Calculated properties

[DFT (LDA)] MoSSe/WSe2 bilayer (AbA CaC stacking, top layer ordered S-Mo-Se from the interface outward), stacking sequence read from the bottom up, capital letters denote anions, lattice-matched by strain (remark: not checked against measurements): ΔE_tot w.r.t. AbA BcB stacking = 11.81 meV per unit cell, interlayer distance between facing atomic planes = 2.987 Å, potential step (top vacuum minus bottom vacuum) = 630.4 mV, ω_shear (rigid layers) = 18.3 cm^-1, rigid-layer breathing mode frequency = 30.0 cm^-1
[optB86b-vdW] R-type MoSe2 homobilayer with AbA AbA stacking, -2% equibiaxial strain, bottom-up stacking notation, uppercase anions (remark: not checked against measurements; sensitive to the choice of valence shells): ΔE_tot w.r.t. AbA BcB stacking = 68.24 meV per unit cell, interlayer distance between facing atomic planes = 3.794 Å
[DFT (LDA)] R-type MoS2 homobilayer with AbA AbA stacking, +1% equibiaxial strain, bottom-up stacking notation, uppercase anions (remark: not checked against measurements): ΔE_tot w.r.t. AbA BcB stacking = 73.04 meV per unit cell, interlayer distance between facing atomic planes = 3.653 Å
[r²SCAN+rVV10] bilayer of WSSe (Se-W-S from the bottom) on MoSSe (S-Mo-Se from the bottom) with its upper layer shifted 1/6 of the cell's long diagonal from AbA AbA stacking, sites lettered from the bottom, anions in capitals, strained to a common lattice, AbA BcB is at 1/3 (remark: not checked against measurements): ΔE_tot w.r.t. AbA BcB stacking = 38.76 meV per unit cell, interlayer distance between facing atomic planes = 3.642 Å, potential step (top vacuum minus bottom vacuum) = 39.6 mV
[optB86b-vdW] MoSSe/MoSe2 bilayer (AbA CaC stacking, top layer ordered S-Mo-Se from the interface outward), stacking sequence read from the bottom up, capital letters denote anions, lattice-matched by strain (remark: not checked against measurements; sensitive to the choice of valence shells): ΔE_tot w.r.t. AbA BcB stacking = 7.02 meV per unit cell, interlayer distance between facing atomic planes = 3.101 Å
[r²SCAN+rVV10] a parallel bilayer of WSe2 with its upper layer shifted 5/12 of the cell's long diagonal from AbA AbA stacking, sites lettered from the bottom, anions in capitals, AbA BcB is at 1/3 (remark: not checked against measurements): ΔE_tot w.r.t. AbA BcB stacking = 8.17 meV per unit cell, interlayer distance between facing atomic planes = 3.347 Å, potential step (top vacuum minus bottom vacuum) = -30.7 mV
[r²SCAN+rVV10] parallel bilayer of H-MoTe2 with its upper layer shifted 5/12 of the cell's long diagonal from AbA AbA stacking, at +2% biaxial strain, sites lettered from the bottom, anions in capitals, AbA BcB is at 1/3 (remark: not checked against measurements): ΔE_tot w.r.t. AbA BcB stacking = 11.81 meV per unit cell, interlayer distance between facing atomic planes = 3.593 Å, potential step (top vacuum minus bottom vacuum) = -39.4 mV
[DFT (LDA)] a bilayer of H-WSTe (S-W-Te from the bottom) on WSe2 midway between AbA BcB and AbA CaC stacking, sites lettered from the bottom, anions in capitals, strained to a common lattice (remark: not checked against measurements): ΔE_tot w.r.t. AbA BcB stacking = 25.65 meV per unit cell, interlayer distance between facing atomic planes = 3.084 Å, potential step (top vacuum minus bottom vacuum) = 1305.4 mV
[r²SCAN+rVV10] bilayer of H-WSTe (Te-W-S from the bottom) on MoSe2 in AbA AbA stacking, stacking sequence read from the bottom up, capital letters denote anions, lattice-matched by strain (remark: not checked against measurements): ΔE_tot w.r.t. AbA BcB stacking = 63.25 meV per unit cell, interlayer distance between facing atomic planes = 4.038 Å, potential step (top vacuum minus bottom vacuum) = -1370.5 mV
[HSE06-D3(BJ) on r²SCAN+rVV10 geometries] bilayer of MoSSe (S-Mo-Se from the bottom) midway between AbA BcB and AbA CaC stacking, anion positions in capital letters, lowest atomic plane first (remark: not checked against measurements; sensitive to the layer spacing, which this method didn't relax): ΔE_tot w.r.t. AbA BcB stacking = 32.60 meV per unit cell
[HSE06-D3(BJ) on r²SCAN+rVV10 geometries] midpoint geometry between the AbA-BcB and AbA-CaC stacking orders of R-type bilayer WS2, +1% equibiaxial strain, bottom-up stacking notation, uppercase anions (remark: not checked against measurements; sensitive to the layer spacing, which this method didn't relax): ΔE_tot w.r.t. AbA BcB stacking = 25.94 meV per unit cell
[rev-vdW-DF2] bilayer of WSSe (S-W-Se from the bottom) on WSe2 midway between AbA BcB and AbA CaC stacking, stacking sequence read from the bottom up, capital letters denote anions, lattice-matched by strain (remark: not checked against measurements; sensitive to the choice of valence shells): ΔE_tot w.r.t. AbA BcB stacking = 20.43 meV per unit cell, interlayer distance between facing atomic planes = 3.210 Å